DFT results

The (203) face of indium vanadium oxide (In2VO5) (Pnma) was studied in r²SCAN, where its work function equals 4.82 eV.